DD-PBE0 on HSE06 geometries gives Sr on the Al site in aluminum nitride (AlN) (charge 0, spin 1/2, about Cs symmetry) a total spin-up minus spin-down population of the Al atoms of 0.00 electrons, a total spin-up minus spin-down population of the N atoms of 0.95 electrons and a total spin-up minus spin-down population of the Sr atoms of 0.05 electrons.
r²SCAN on HSE06 geometries predicts that Ir on the Al site in corundum (Al2O3) (charge +3, spin 3/2, about C3 symmetry) has a total spin-up minus spin-down population of the Al atoms of 0.04 electrons, a total spin-up minus spin-down population of the Ir atoms of 1.44 electrons and a total spin-up minus spin-down population of the O atoms of 1.52 electrons.